DFT results

According to r2SCAN+rVV10, orthorhombic Co2WSi2 (space group Fmmm) has a density of states within about 0.4 eV of the Fermi level of 0.642 states/eV per atom.

According to DFT (r2SCAN), tetragonal NaBTiO4 (space group I-4) has a formation energy of -2.78 eV/atom.

According to DFT (r2SCAN), trigonal Sc2O2Se (space group P-3m1) (uniaxial strain ε = -1% along [0001]) has a mean transverse strain of 0.285 %.

According to DFT (PBEsol), triclinic CdHg3H4Br4 (space group P1) has a calculated band gap of 1.80 eV.

According to DFT (PBEsol), tetragonal CuPN2 (space group I-42d) (uniaxial strain ε = +2.4% along [001]) has an energy relative to the unstrained cell of 3.713 meV/atom and a uniaxial stress, positive in tension of 5.445 GPa.

At the DFT-LDA level, rhombohedral Sc2SSe2 (space group R-3m) (remark: without LO-TO splitting) shows a highest zone-center phonon of 323 cm-1.

According to r2SCAN+rVV10, rhombohedral TiTaNb2Mo4 (space group R-3m) (remark: doubtful: it includes the strain energy of another functional's geometry) has a formation energy of -0.11 eV/atom.

According to DFT (r2SCAN), rhombohedral LiNbO3 (space group R3c) ((0001) in-plane biaxial strain of +2%) has a calculated band gap of 3.97 eV. Experimentally, unstrained LiNbO3 (R3c) has an optical gap of 3.78 eV.

At the B3LYP+SOC level, tetragonal CsCuC2 (space group P4/mmm) shows a lowest optical phonon at the zone centre (negative if imaginary) of 31.60 cm⁻¹.

At the HISS level, tetragonal AlPt (space group P4/mmm) (remark: without LO-TO splitting) shows a highest zone-center phonon of 224 cm-1.

At the PET-OMat-S (machine-learned potential) level, LiBaN (space group P42/mmc) shows an elastic constant C44 of 11.70 GPa, a Poisson's ratio (Hill average) of 0.311, a longitudinal speed of sound in a polycrystal of 4.073 km/s, a transverse speed of sound in a polycrystal of 2.135 km/s and an elastic Debye temperature of 256.9 K.

According to DFT (PBEsol), cubic MgScIrSn (space group F-43m) has an elastic constant C44 of 92.01 GPa and a Poisson's ratio (Hill average) of 0.362.